Simulation summary

co-substituted Y_Al–O_N pair at the 180° (101̄0) DW in wurtzite-phase AlN, zigzag IDB* with a defect of charge +1 per 93 Å² of wall, located at (0.333, 0.667, 0) and (0.333, 0.667, -0.5) in non-polar parent coordinates
functional: r2SCAN+rVV10
shortest bond of Y (at its best place at the wall): 2.13 Å
Bader charge of Y (at its best place at the wall): 1.98 e
shortest bond of O (at its best place at the wall): 1.88 Å
Bader charge of O (at its best place at the wall): -1.75 e
shortest bond of Y (in its preferred domain): 2.13 Å
Bader charge of Y (in its preferred domain): 1.98 e

Y replacing Al at the 180° (101̄0) DW in wurtzite-phase AlN, zigzag-type IDB*, defect charge state 0, defect coverage of one per 185 Å² of wall
functional: r2SCAN+rVV10
shortest bond of Y (at its best place at the wall): 2.15 Å
Bader charge of Y (at its best place at the wall): 1.98 e
shortest bond of Y (in its preferred domain): 2.16 Å
Bader charge of Y (in its preferred domain): 1.96 e